Simulation summary

[TASK] near-interface oxygen vacancy at Al₂O₃/4H-SiC(0001), 4.3 Å into the amorphous Al2O3 from interface 2, the C face, (000-1), of 4H-SiC against Al2O3, at a site bonded to 3 Al (remark: one site in one model; not converged with the cell's size; a lower structure may be missing; the same calculation in HSE06 missed its lab check): (+2/0) charge transition level above the VBM of 4H-SiC = 1.25 eV
[HSE06] interstitial H near the interface of nitrided SiO2 on 4H-SiC(11-20), 6.8 Å into the 4H-SiC from interface 2, bonded to 1 C at charge +1, bonded to 4 Si at charge -1 (remark: one site in one model; a metastable level; this method missed its lab check): (+1/0) charge transition level above the VBM of 4H-SiC = 2.38 eV, E_CBM − ε(+1/0) in 4H-SiC = 0.76 eV, ε(+1/0) − E_VBM, a-SiO₂ = 4.97 eV, conduction band minimum of amorphous SiO₂ minus the (+1/0) charge transition level = 2.50 eV, (0/-1) charge transition level above the VBM of 4H-SiC = 1.23 eV, E_CBM − ε(0/-1) in 4H-SiC = 1.91 eV